Calculations on Mo substituting for Al in delafossite AgAlO2 (space group R-3m) (1 in 7) with DFT-HSE06 yield a substitution energy of 4.18 eV.
Calculations on Fe(Ga) in chalcopyrite CuGaS2 (substituted fraction x = 1/8) with PET-OMat-S (machine-learned potential) yield a substitution energy of 0.99 eV.
With rMS-RPBEl, we obtain for Nb(V) in A15 PdV3 (substituted fraction x = 1/24) (remark: doubtful: it includes the strain energy of another functional's geometry) a substitution energy of 0.19 eV.
With DFT-r2SCAN, we obtain for Nb(Mo) in CrMo2N4V (space group P-6m2) (substituted fraction x = 1/8) a substitution energy of -1.17 eV.
With DFT-PBEsol, we obtain for Mn(Ni) in Al5LaNi2 (space group Immm) (substituted fraction x = 1/8) a substitution energy of 1.63 eV.
Calculations on Hf(Zr) (next to 2 N and 2 Ru) in N2RuZr4 (space group Cmcm) (substituted fraction x = 1/16) with optB86b-vdW (remark: doubtful: it includes the strain energy of another functional's geometry) yield a substitution energy of -0.05 eV.
With PET-OMAD-S (machine-learned potential), we obtain for Hf(Pd) (site 1 of 3) in PdSe (space group P42/m) (substituted fraction x = 1/16) a substitution energy of -2.44 eV.
With DFT-HSE06, we obtain for Ge(In) (site 2 of 3) in ordered In0.375Ga0.625N (space group Cm) (substituted fraction x = 1/6) a substitution energy of 0.64 eV.